Computed values

Q: What does DFT-LDA give for a Nb(Ti) center in FeV3Ti2 (R-3m) (25% Nb doping)?
A: The density of states within about 0.4 eV of the Fermi level is 0.896 states/eV per atom.

Task: estimate the r²SCAN+D3(BJ) result for a (110)-oriented surface of ordered MgZr0.5Ti0.5 (P4mm) (4.2 Å slab).
Answer: work function 3.4 eV

Task: estimate the r2SCAN meta-GGA result for a (010)-oriented surface of Cs2NH5 (Cm) (6.6 Å slab).
Answer: surface energy 0.2 J/m2

Q: What does r2SCAN meta-GGA give for a (101) film of PtSi (about 8 Å thick, with Ni for the outermost Pt)?
A: The density of states within about 0.2 eV of the Fermi level is 0.273 states/eV per atom.

Task: estimate the PET-MAD-S 1.6 (machine-learned potential) result for ThCs2I6 (Fm-3m) (remark: without LO-TO splitting).
Answer: highest zone-center phonon 143 cm-1

Task: estimate the PET-OMAD-S (machine-learned potential) result for Ir4BiAs3S4 (R3).
Answer: bulk modulus 158 GPa

Task: estimate the r2SCAN meta-GGA result for a Bi(Cd) center in rock salt CdO (1 out of 16) (remark: doubtful).
Answer: substitution energy 1.1 eV

Task: estimate the r2SCAN meta-GGA result for SnNiBaGe2 (I4mm).
Answer: lattice constant a 4.622 Å and lattice constant c 10.35 Å

Task: estimate the HSE06 hybrid DFT result for a (10-10)-oriented surface of PtRh2Mn3 (P-3m1) (7.4 Å slab) (remark: doubtful: it includes the strain energy of another functional's geometry).
Answer: surface energy 2.1 J/m2

Task: estimate the optB88-vdW result for a Cl(Te) center (site 1 of 2) in Sb4Te2Se (C2/m) (1 out of 12).
Answer: theoretical gap between filled and empty levels 0.000 eV

Q: What does DFT (PBEsol) give for InAlAsSb (Pmmn)?
A: The volume is 22 Å³/atom.

Task: estimate the r2SCAN meta-GGA result for ZrY2C3 (C2/m).
Answer: lattice constant a 6.034 Å, lattice constant b 3.490 Å, lattice constant c 8.658 Å, density 5.557 g/cm³, mean distance to the nearest neighbour 2.440 Å and mean distance from Zr to its 6 nearest neighbours 2.378 Å

Task: estimate the DFT-LDA result for a S(Se) center (next to 6 Sn) in Sn2Ag4Se5 (P-1) (1 out of 15).
Answer: density of states within about 0.4 eV of the Fermi level 0.463 states/eV per atom

Task: estimate the DFT (PBEsol) result for the (100) surface of Hf4AlP (I422) (6.5 Å film).
Answer: density of states within about 0.2 eV of the Fermi level 0.728 states/eV per atom

Q: What does r²SCAN+rVV10+SOC give for a V(Y)[0] center in Sn2Al3RuY3 (P31m) (27-atom supercell, elemental reference states) (remark: doubtful: it includes the strain energy of another functional's geometry)?
A: The formation energy is 3.9 eV.

Q: What does PBEsol+DMFT give for AlNi4Y2Si3 (P-4m2)?
A: The largest lasting moment of a d shell in the paramagnet is 0.087 μB and the largest instantaneous moment of a d shell is 1.001 μB.

Q: What does HSE06+D3(BJ) give for BiTe2 (C2/m)?
A: The theoretical smallest direct gap is 0.727 eV and the hole mass (harmonic mean over directions) is 0.161 m_e.

Q: What does BLYP give for a Ti(i)[0] center in Sr2PbO4-type SnCd2O4 (28-atom supercell, elemental reference states) (remark: doubtful: it includes the strain energy of another functional's geometry)?
A: The formation energy is 2.8 eV.

Task: estimate the optPBE-vdW result for a Si(Ge) center in Nb2BGe (P63/mmc) (1 out of 8).
Answer: density of states within about 0.4 eV of the Fermi level 0.473 states/eV per atom

Q: What does HSE06 hybrid DFT give for SnCuCa (P4/nmm)?
A: The theoretical band gap is 0.0 eV.

Task: estimate the HSE06 hybrid DFT result for a Si(Ga) center (site 2 of 2) in Ga2In3AsSb4 (C2) (1 out of 6).
Answer: theoretical gap between filled and empty levels 0.000 eV

Q: What does r2SCAN meta-GGA give for a (110)-oriented surface of YSr4Te5 (I4/m) (7.2 Å slab)?
A: The work function is 2.0 eV.

Task: estimate the SOGGA result for a (001)-oriented surface of SnCd4S5 (I4/mmm) (13.6 Å slab) (remark: doubtful: it includes the strain energy of another functional's geometry).
Answer: surface energy 0.5 J/m2

Task: estimate the HISS+SOC result for a (11-20)-oriented surface of SnTi2O6 (P-31m) (10.0 Å slab).
Answer: theoretical band gap 4.7 eV